Simulation summary

1. zinc-blende ZnS(110), with one H2S for each top Zn, a third of them split into SH and H, band of the less bonded S-H stretch of hydrogen-bonded SH2 bonded to Zn (one mode per cell) at the reacting site before the step S-H* + SiMe3(NMe2) → S-SiMe3* + HNMe2, 1.2 nm² cell: GGA-PBEsol mean length of the bonds involved in the stretch 1.391 Å
2. reaction Ni(CH2CHCH2)(Cp)* → Ni(cyclo[CCHCHCHCH])(CH2CHCH2)* + H* on Ni-terminated δ-Ni2Si(100) (axes b < a < c) precovered with 13.4 Si per nm², 1.05 nm² cell: rev-vdW-DF2 (remark: this method missed its lab check on clean surfaces' barriers; the surface itself rearranges; DFT didn't follow the whole path; it binds differently on the clean surface) change in transition-state energy from the clean surface, with both energies relative to the gas 0.69 eV
3. β-ZrF₄(100) surface, ligand transfer F* + HBr → Br* + HF, which hands Br to a top Zr atom (originally bonded to 6 F), 1.54 nm² cell: ωB97M-V//r2SCAN+rVV10 (remark: not checked against measurements) adsorption energy of the reactant in the initial state, negative when bound -0.58 eV, overall reaction energy, separated reactants to separated products 0.27 eV, final-state energy before desorption, relative to the separated reactants -0.20 eV, ΔE_des of the gaseous product 0.47 eV
4. bare β-Si3N4(0001), O atom (bonded to C; O-C 1.16 Å) of intact adsorbed dicobalt hexacarbonyl tert-butylacetylene, coverage 0.67 per nm²: PBEsol ΔSCF on r2SCAN+rVV10 geometries (remark: not checked against measurements; the surface is metastable, as it has a lower form; partly dissociated, with a bond stretched by over 18%; at best metastable, as a reacted form is lower; a bond of the surface opens) core-level O 1s binding-energy shift (relative to O bonded to C in gaseous CCTBA) -1.86 eV
5. fluorite CaF₂, substitutional rhenium impurity at the calcium site: HSE dNN(Re–F) at q = +1 2.15 Å, Re off-site displacement, q = +1 0.00 Å, dNN(Re–F) at q = 0 1.98 Å, Re off-site displacement, q = 0 1.07 Å, dNN(Re–F) at q = -1 2.04 Å, Re off-site displacement, q = -1 1.20 Å
6. amorphous Ga-Zn-O with Ga:Zn = 5:1, Ga atom (bonded to 4 O at 1.81 to 1.86 Å) (the lower in coupling of 2 such), defect-free, quenched sample 6: LAK on r2SCAN geometries (remark: such values missed their lab check; a learned potential made the glass) ⁷¹Ga quadrupolar coupling constant C_Q -14.0 MHz
7. hydroxylated bixbyite In2O3(111), with 3.4 bridging OH per nm², reaction O-In(NMe2)2* + H2O → O-In(NMe2)(OH)* + HNMe2 (co-reactant's ligand exchange; following O-H* + In(NMe2)3 → O-In(NMe2)2* + HNMe2; the grafted In is bonded to two O of the surface), 1.78 nm² cell: RPBE//r2SCAN+rVV10 (remark: r2SCAN+rVV10 missed its lab check on barriers; a higher saddle may lie on the way; the barrier may be largely the molecule's release from another site) kinetic barrier, largest minimum-to-TS energy rise 0.49 eV, transition-state energy relative to the separated reactants -0.16 eV, barrier of the reverse reaction, largest rise from a local minimum to a saddle point 0.19 eV, overall activation energy, largest rise from any state to a later one, with desorption included 0.49 eV
8. amorphous Ga-Zn oxide (Ga:Zn = 2:1), O atom (bonded to 4 Zn; to 3 Zn without the defect; 3.58 Å from the defect) at interstitial H (charge +1; as a hydroxyl; nearest metals Ga at 2.4 Å, Zn at 2.5 Å, Zn at 2.6 Å, Ga at 2.7 Å and Ga at 3.0 Å): r²SCAN (remark: not checked against measurements; a learned potential made the glass; includes a lasting rearrangement of the glass; without the cell's charged background, about 0.2 eV higher per unit of positive charge; with the core hole its sign may differ) initial-state oxygen 1s core-electron binding energy minus its mean value in the film without defects -0.29 eV, O 1s binding energy shift in the initial-state approximation, relative to the same atom without the defect 0.80 eV
9. isolated Sn adatom on Cl-passivated Si(111) with one Cl per top-layer Si atom: transition-state theory on HSE06//r2SCAN+rVV10 with r2SCAN+rVV10's prefactor (remark: the same calculation in r2SCAN+rVV10 missed its lab check on barriers; the adatom is metastable, as it's lower once it enters or rearranges the surface; the program warned about an electronic state; may depend on the cell and k-mesh) single-path hopping rate in the most favourable direction at 25 °C 7700 s⁻¹, single-path hopping rate in the most favourable direction at 100 °C 410000 s⁻¹, single-path hopping rate in the most favourable direction at 250 °C 3.9e+07 s⁻¹, single-path hopping rate in the most favourable direction at 400 °C 4.8e+08 s⁻¹
10. SiClI₂(ads) → SiClI(ads) + I(ads) on Ti₅Si₃(0001) with mixed Si/Ti termination: harmonic transition-state theory on rev-vdW-DF2 (remark: this method missed its lab check on barriers; the program warned about an electronic state) log10 of the forward rate constant in s⁻¹ at 200 °C 6.2, log10 of the forward rate constant in s⁻¹ at 300 °C 7.3, log10 of the forward rate constant in s⁻¹ at 400 °C 8.1, 300 °C reverse rate constant per site at unit coverages, log10(k/s⁻¹) -5.6
11. zinc-blende GaAs (space group F4̄3m, #216), arsenic vacancy complexed with a substitutional boron impurity at the gallium site, net spin 0 μB at charge +1 and 1 μB at charge 0, in a metastable form at charge 0: HISS (remark: such barriers missed their lab check, and real ones can be far lower) Marcus barrier for hole capture in charge state 0 1.23 eV
12. C_Hf near the a-HfO₂/a-SiO₂ interface, 0.1 Å into the amorphous SiO2 from interface 2, at a site bonded to 7 O: HSE (remark: one site in one model; a metastable level; includes a wider rearrangement of the stack; involves a charge at which the stack's own anions bond to each other; not converged with the cell's size; its depth differs with its charge; this method missed its lab check; includes rebonding) mass-weighted structural difference between the equilibrium geometries in charge states +2 and +1 33.4 amu^½ Å